Simulation summary

r2SCAN+rVV10 predicts that Ta₂Se₉ (C2/c, no. 15) has a per-atom electron population of the occupied Ta(5d) states of 4.0, a per-atom electron population of the occupied Se(4p) states of 4.2 and a centre of gravity of the occupied Se 4p states with respect to the top of the valence band of -3.64 eV. r²SCAN gives U₃BaRb₄O₁₂ (Im3̄m, no. 229) a per-atom electron population of the occupied Rb(4p) states of 5.9, a centre of gravity of the occupied Rb 4p states with respect to the top of the valence band of -9.33 eV, a per-atom electron population of the occupied Ba(5p) states of 5.9, a centre of gravity of the occupied Ba 5p states with respect to the top of the valence band of -10.33 eV, a per-atom electron population of the occupied U(6d) states of 1.8 and a centre of gravity of the occupied U 6d states with respect to the top of the valence band of -3.02 eV. r2SCAN+rVV10 predicts that ScPSe₂S₂ (P1̄, no. 2) has an in-plane electron effective mass of 0.76 m_0, an electron effective mass for density of states calculations of 1.8 m_0, a N_C (300 K) of 6.2e+19 cm⁻³, a splitting between the lowest and second-lowest conduction bands of 0.60 eV, a hole eff. mass of 2.1 m_0 and an in-plane hole effective mass m*_h,∥ of 1.9 m_0. r²SCAN gives InYb₂ (Pnma, no. 62) a principal component of the electric field gradient at the indium site of 5.59 ×10²¹ V/m², an asymmetry parameter η of the In EFG tensor of 0.90, an In NQCC (absolute value) of 104 MHz and a position of the highest-frequency peak in the indium NQR spectrum of 16.2 MHz. r2SCAN+rVV10 gives C₃H₇O₅P (P2₁/c, no. 14) a formation energy from the elements of -0.97 eV atom⁻¹. r2SCAN+rVV10 predicts that Y4GeSb2Se (P2/m) has an ε_2^inter(3 eV) of 9.1 and an ε_2^inter(5 eV) of 9.6. r²SCAN gives GeIrS (P2₁/c, no. 14) a principal component of the electric field gradient at the germanium site of -20.0 ×10²¹ V/m², an asymmetry parameter η of the Ge EFG tensor of 0.29, a Ge NQCC (absolute value) of 95.0 MHz, a position of the highest-frequency peak in the germanium NQR spectrum of 15.7 MHz, a principal component of the electric field gradient at the sulfur site of 1.64 ×10²¹ V/m² and an asymmetry parameter η of the S EFG tensor of 0.77. r²SCAN gives Ni₂CuTe₄ (Fd3̄m, no. 227) an unscreened Drude plasma frequency ħω_p of 3.52 eV, a position of the lowest plasmon resonance of 17.46 eV, a LSPR quality factor −ε′/ε″ (λ = 633 nm) of 0.11, a fraction of incident sunlight absorbed by an opaque specimen of 40 %, a luminous transmittance of a 10 nm thick film of 33 % and an interband ε_2 averaged over 800–2500 nm of 36. r²SCAN gives YPd2Zn9 (I41/amd) an ε_2^inter(0.5 eV) of 163, an ε_2^inter(0.75 eV) of 66, an ε_2^inter(1 eV) of 40, an ε_2^inter(1.25 eV) of 26, an ε_2^inter(1.5 eV) of 26 and an ε_2^inter(2 eV) of 19. r2SCAN+rVV10 predicts that Fr2NaI (P4/mmm) has an unscreened Drude plasma frequency ħω_p of 1.95 eV, an unscreened plasma energy (minimum over polarisation directions) of 1.61 eV, a position of the lowest plasmon resonance of 2.08 eV, a width of the transparency window above the plasmon of 2.88 eV, a LSPR quality factor −ε′/ε″ (λ = 633 nm) of 1.2 and a fraction of incident sunlight absorbed by an opaque specimen of 56 %. r²SCAN predicts that Pt9AgIn2 (P4/mmm) has a CIELAB lightness of 85, a CIELAB a* of -2, a b* of 6 and a CIELAB chroma C* of 6. r²SCAN gives In₃Ni₂Sr₃ (C2/m, no. 12) an average atomic basin volume of strontium from Bader analysis of 21.4 Å3, an average atomic basin volume of nickel from Bader analysis of 20.7 Å3 and an average atomic basin volume of indium from Bader analysis of 37.3 Å3. r²SCAN gives TlBF₅ (P1̄, no. 2) an average QTAIM charge of Tl of 1.45 e, an average QTAIM charge of B of 2.52 e and an average QTAIM charge of F of -0.79 e. r²SCAN gives Al₄Ga₃ZnLa₂ (P4̄m2, no. 115) a shortest Ga–Al distance of 2.52 Å, a shortest Zn–Al distance of 2.57 Å and a shortest La–Al distance of 3.33 Å. r²SCAN predicts that GaZnMg₁₄ (Amm2, no. 38) has an energy width ΔE of the hyperbolic window of 0.00 eV and an interband ε_2 averaged over 800–2500 nm of 88. r²SCAN predicts that Cs2Cu3PdF12 (R-3m) has a shortest Cu–F distance of 1.90 Å, a shortest Pd–F distance of 1.94 Å and a shortest Cs–F distance of 3.11 Å.